DFT results

gaseous LuH2⁺ (singlet, cation of: lutetium dihydride) was studied in ωB97X-D3(BJ), where its harmonic frequency ω_1 (of 3 modes, lowest first) equals 589 cm-1, its harmonic frequency ω_2 (of 3 modes, lowest first) equals 1723 cm-1 and its harmonic frequency ω_3 (of 3 modes, lowest first) equals 1751 cm-1.
Within RPBE at r²SCAN's lattice, a pair made of a carbon atom occupying a silicon lattice site and a magnesium atom occupying a silicon lattice site in low quartz (SiO2) (charge -2, C1 symmetry, local vibrational mode: the 3rd highest of 4, in a phonon gap) (remark: its lab check passed, but had no case like this) is found to have a harmonic frequency of 907 cm-1.
Within rev-vdW-DF2, the band of the Ge-H stretch of GeH bonded to three Ge (2 modes per cell) at the reacting site after the step SiH4(g) → SiH3* + H* (at two bonded surface atoms (bare Ge and bare Ge)) on otherwise H-covered Ge(110) (1.4 nm² cell) (remark: the product may have lower forms) is found to have an intensity-weighted average harmonic wavenumber of 1950 cm-1.
Substitutional beryllium in Si-I (charge -2, Td symmetry, local vibrational mode: the only one, 3-fold degenerate) was studied in DFT-r2SCAN, where its harmonic frequency equals 589 cm-1 and its harmonic frequency calculated in the 64-atom host supercell with one k-point equals 603 cm-1.
The band of the bend of OH bonded to two Hf (mixed with the Hf-O stretch of OH bonded to two Hf; the 4th highest in wavenumber of 5 such; one mode per cell) at the reacting site after the step O-HfCl3* + H2O → O-HfCl2(OH)* + HCl (earlier: HfCl4 binds at O-H and loses Cl as HCl) on hydroxylated monoclinic HfO2(-111), with 2.3 terminal OH and 2.3 bridging OH per nm² (1.3 nm² cell) was studied in r²SCAN+rVV10 (remark: such values missed their lab check in r2SCAN+rVV10; the product may have lower forms), where its harmonic vibrational frequency equals 605 cm-1.
The band of the O-H stretch of hydrogen-bonded OH bonded to two Al and Hf (one mode per cell) at the reacting site after the step O-H* + Hf(OMe)4 → O-Hf(OMe)3* + MeOH on hydroxylated α-Al2O3(0001) slab bearing 15.3 bridging OH per square nanometer of surface (1.4 nm² surface cell) was studied in DFT-PBEsol (remark: such values missed their lab check in r2SCAN+rVV10; the product may have lower forms), where its harmonic vibrational frequency equals 3449 cm-1.
A pair made of a nitrogen atom occupying a carbon lattice site and oxygen in an interstitial position in 4H-SiC (4H polytype, charge +1, Cs symmetry, local vibrational mode: the 2nd highest of 2, in a phonon gap) was studied in RPBE at r²SCAN's lattice (remark: its lab check passed, but had no case like this), where its harmonic frequency equals 716 cm-1.
The band of the wag of NH2 bonded to two Si (one mode per cell) at the reacting site before the step N-MoF5* + NH3 → N-MoF4(NH2)* + HF (earlier: MoF6 binds at N-H and loses F as HF; one surface proton had also moved) on β-Si3N4(0001) with 6.0 NH2 and 6.0 NH per nm² (1.5 nm² cell) was studied in DFT-PBEsol (remark: such values missed their lab check in r2SCAN+rVV10), where its harmonic vibrational frequency equals 1255 cm-1.
The band of the S-H stretch of SH2 bonded to Zn (the 2nd highest in wavenumber of 6 such; 3 modes per cell) on sphalerite-type ZnS(110) with a 2:1 mix of molecular and dissociated (SH + H) H2S, totaling one molecule per surface Zn (1.2 nm² surface cell) was studied in r²SCAN+rVV10, where its intensity-weighted average harmonic wavenumber equals 2431 cm-1, its Morse-corrected vibrational frequency equals 2284 cm-1 and its harmonic frequency with H replaced by D equals 1746 cm-1.